First-principles data

cubic CoInSb [F4̄3m, #216]
functional: MACE-MPA-0 (machine-learned potential)
frequency of the lowest Γ-point optical mode (negative values denote imaginary frequencies): 135.9 cm⁻¹

α-Al₄SiC₄, +3% axial strain in the [11̄00] direction
functional: HSE06
frequency of the lowest Γ-point optical mode (negative values denote imaginary frequencies): 84.48 cm⁻¹

rhombohedral H₃SBr [R3m, #160], +3% axial strain in the [11̄00] direction
functional: PBEsol+D4
frequency of the lowest Γ-point optical mode (negative values denote imaginary frequencies): 107.8 cm⁻¹

trigonal Ba₂MgS₃ [P3̄m1, #164]
functional: PET-OMat-S (machine-learned potential)
frequency of the lowest Γ-point optical mode (negative values denote imaginary frequencies): 63.71 cm⁻¹

tetragonal Ca₃PbS₄ [P4/mmm, #123]
functional: PBEsol
frequency of the lowest Γ-point optical mode (negative values denote imaginary frequencies): 52.34 cm⁻¹

YNiSi [P-6m2]
functional: r²SCAN
remark: doubtful: it relaxed to a cell whose proportions differ from the given one's by over 8%
frequency of the lowest Γ-point optical mode (negative values denote imaginary frequencies): 131.2 cm⁻¹

rhombohedral NaCuF₂ [R3̄m, #166]
functional: PBEsol
frequency of the lowest Γ-point optical mode (negative values denote imaginary frequencies): 137.8 cm⁻¹

orthorhombic ZrSi₂C₃ [Pmm2, #25]
functional: r²SCAN
frequency of the lowest Γ-point optical mode (negative values denote imaginary frequencies): 99.38 cm⁻¹
average κL at room temperature: 35.13 W/m-K
isotopically pure lattice thermal conductivity κ_pure at room temperature, averaged over x, y and z: 38.11 W/m-K